{"formula": "3R-CuLaO2", "case": "O-site N", "xc": "r2SCAN, against HSE06's band edges", "donor depth below Ec [eV]": 2.93, "acceptor CTL w.r.t. VBM [eV]": 1.72, "deepest defect level measured from the nearest band edge [eV]": 1.72, "E_peak of the acceptor emission [eV]": 1.52, "classical capture barrier [eV]": 0.92}